First-principles data

2H-aluminum nitride, Si–Li defect pair (Si(Al)–Li(Al)), charge 0, spin 1/2, about C1 symmetry, nucleus: Al with 4 N at 1.87 to 1.91 Å, 1.89 Å from the atom with the most spin, the higher in isotropic coupling's size of 2 such | HSE06 (remark: the isotropic part lacks core polarization) | aluminum-27 A-tensor principal value closest to zero -24.6 MHz | ²⁷Al principal hyperfine constant Aii (middle in magnitude) -27.2 MHz | principal ²⁷Al hyperfine coupling of largest magnitude -28.0 MHz
theta-aluminium oxide in C2/m, vacancy–N defect pair (Va(Al)–N(O)), charge -3, spin 1/2, on the Al site with 4 O at a mean 1.77 Å and the O site with 3 Al at a mean 1.83 Å, about Cs symmetry, nucleus: Al with 6 O at 1.80 to 2.08 Å, part of the defect, 6.52 Å from the atom with the most spin | HSE06 (remark: the isotropic part lacks core polarization) | aluminum-27 A-tensor principal value closest to zero -0.05 MHz | ²⁷Al principal hyperfine constant Aii (middle in magnitude) -0.07 MHz | principal ²⁷Al hyperfine coupling of largest magnitude 0.14 MHz
ordered Hf0.5Zr0.5O2 in Pc, Ta–Al defect pair (Ta(Hf)–Al(Hf)), polar orthorhombic phase, Hf and Zr in alternate (001) planes, charge -1, spin 1/2, about C1 symmetry, nucleus: Al with 6 O at 1.89 to 2.12 Å, part of the defect, 3.75 Å from the atom with the most spin | HSE06 (remark: the isotropic part lacks core polarization) | aluminum-27 A-tensor principal value closest to zero -0.18 MHz | ²⁷Al principal hyperfine constant Aii (middle in magnitude) -0.24 MHz | principal ²⁷Al hyperfine coupling of largest magnitude 0.90 MHz
h-BN in P63/mmc, Al on B's site next to C on B's site, at the measured lattice, charge 0, spin 1/2, about C1 symmetry, nucleus: Al with 4 N at 1.75 to 2.09 Å, part of the defect, 2.72 Å from the atom with the most spin | HSE06 (remark: the isotropic part lacks core polarization) | aluminum-27 A-tensor principal value closest to zero 20.5 MHz | ²⁷Al principal hyperfine constant Aii (middle in magnitude) 21.7 MHz | principal ²⁷Al hyperfine coupling of largest magnitude 28.9 MHz
hafnon (hafnium orthosilicate), P–Al defect pair (P(Si)–Al(Si)), charge +1, spin 1/2, about Cs symmetry, nucleus: Al with 4 O at 1.70 to 1.81 Å, part of the defect, 1.81 Å from the atom with the most spin | HSE06 (remark: the isotropic part lacks core polarization) | aluminum-27 A-tensor principal value closest to zero -19.0 MHz | ²⁷Al principal hyperfine constant Aii (middle in magnitude) -22.9 MHz | principal ²⁷Al hyperfine coupling of largest magnitude -23.8 MHz